DFT results

Within r²SCAN fit to orders, tetragonal NdCrOTe [P4/nmm] (transition: Néel) is found to have a mean-field Néel temperature T_N from energy mapping of 1310 K, a Weiss constant from a fit to ordered spin states of -2670 K, a spin-wave bandwidth from exchange constants fitted to magnetic orderings of 129 meV and a spin-wave velocity vsw from exchange constants fitted to different magnetic orders of 33.6 km/s. CaCu2Co2AuGe2O12 [Pnnn] was studied in r2SCAN, where its density ρ equals 7.17 g/cm³, its energy above the lowest-energy combination of other phases equals 71 meV atom⁻¹ and its E_coh equals 4.60 eV per atom. Within r2SCAN, orthorhombic AlGe₂N₃ [Pmn2₁] is found to have a magnetization M of 0.00 μ_B/atom. Within HSE06, tetragonal ZrRuO₄ [I4₁md] is found to have a magnetization M of 0.00 μ_B/atom.